Calculated properties

We ran r²SCAN on the (112) surface of Sr5Ga2Ge (I4/mcm) and found that its adsorption energy of intact CH4 (r²SCAN) is -0.14 eV. We ran r²SCAN on an YCoGe2(131) slab (Cmcm) and found that its adsorption energy of intact CH4 (r²SCAN) is -0.19 eV. We ran r²SCAN on a SrCaSi(001) slab (Pnma) and found that its adsorption energy of intact CH4 (r²SCAN) is -0.13 eV. We ran r²SCAN on a BaAc2O4(01-15) slab (R-3m) and found that its adsorption energy of intact CH4 (r²SCAN) is -0.15 eV. When a Ni2IrPt2Cu9Ga2(21-2) slab (P2/m) is calculated with r²SCAN, the adsorption energy of intact CH4 (r²SCAN) is -0.07 eV. When the (110) surface of MnRuIrSi (F-43m) is calculated with r²SCAN, the adsorption energy of intact CH4 (r²SCAN) is -0.08 eV. We ran r²SCAN on the (112) surface of NbGa2Al (I-4m2) and found that its adsorption energy of intact CH4 (r²SCAN) is -0.16 eV. When a Hf2ZrN4(001) slab (Cmcm) is calculated with r²SCAN, the adsorption energy of intact CH4 (r²SCAN) is -0.19 eV. We ran r²SCAN on the (100) surface of Sr4Ti4O11 (Amm2) and found that its adsorption energy of intact CH4 (r²SCAN) is -0.21 eV. When a MgZn3O4(010) slab (Pmn2_1) is calculated with r²SCAN, the adsorption energy of intact CH4 (r²SCAN) is -0.19 eV. When the (111) surface of Ba6HfO8 (Fm-3m) is calculated with r²SCAN, the adsorption energy of intact CH4 (r²SCAN) is -0.25 eV. When a Rh7Ga2As3(0001) slab (R-3m) is calculated with r²SCAN, the adsorption energy of intact CH4 (r²SCAN) is -0.16 eV. When a MnRuRh2GaSi(0001) slab (P3m1) is calculated with r²SCAN, the adsorption energy of intact CH4 (r²SCAN) is -0.14 eV. When a ZnGa6ON6(10-10) slab (P6_3) is calculated with r²SCAN, the adsorption energy of intact CH4 (r²SCAN) is -0.19 eV. We ran r²SCAN on the (010) surface of TaVNi (Cmcm) and found that its adsorption energy of intact CH4 (r²SCAN) is -0.18 eV. When the (010) surface of Ag2HgGeTe3Se (Cm) is calculated with r²SCAN, the adsorption energy of intact CH4 (r²SCAN) is -0.11 eV. We ran r²SCAN on the (1110) surface of TiNi6Pt4ZnAl8 (P4mm) and found that its adsorption energy of intact CH4 (r²SCAN) is -0.27 eV. We ran r²SCAN on an Ir3Sb2Te6(10-11) slab (R-3) and found that its adsorption energy of intact CH4 (r²SCAN) is -0.06 eV. When a BaMgO2(10-10) slab (P3_121) is calculated with r²SCAN, the adsorption energy of intact CH4 (r²SCAN) is -0.18 eV. We ran r²SCAN on a HfNi10ZnGa8(312) slab (I4/m) and found that its adsorption energy of intact CH4 (r²SCAN) is -0.33 eV. We ran r²SCAN on a Nb4O5(201) slab (P4_2/nmc) and found that its adsorption energy of intact CH4 (r²SCAN) is -0.14 eV. When a ScNb3O6(0001) slab (P6_322) is calculated with r²SCAN, the adsorption energy of intact CH4 (r²SCAN) is -0.41 eV. We ran r²SCAN on a Ni14In7WTe14(0001) slab (P6_3/m) and found that its adsorption energy of intact CH4 (r²SCAN) is -0.53 eV. We ran r²SCAN on a MnP-type iridium monosilicide(011) slab (Pnma) and found that its adsorption energy of intact CH4 (r²SCAN) is -0.06 eV. We ran r²SCAN on a MgMn5O6(001) slab (P2_1) and found that its adsorption energy of intact CH4 (r²SCAN) is -0.18 eV. When a Sr7Ta2O12(01-12) slab (R32) is calculated with r²SCAN, the adsorption energy of intact CH4 (r²SCAN) is -0.24 eV. When a GaNb4S8(11-20) slab (R3m) is calculated with r²SCAN, the adsorption energy of intact CH4 (r²SCAN) is -0.39 eV. When the (001) surface of Ni6IrZn3Ga2 (P1) is calculated with r²SCAN, the adsorption energy of intact CH4 (r²SCAN) is -0.06 eV.